We ran the study of adsorption in HSE06+D4 (starting from r²SCAN's structures) on the (101) face of Nb2 O8 Ti1 Zn1 [#3] and found that its adsorption energy of OH by HSE06+D4 is 0.58 eV.
We ran the study of adsorption in HSE06+D4 (starting from r²SCAN's structures) on the (011) face of La2 Ni2 O5 [#15] and found that its adsorption energy of OH by HSE06+D4 is 0.18 eV.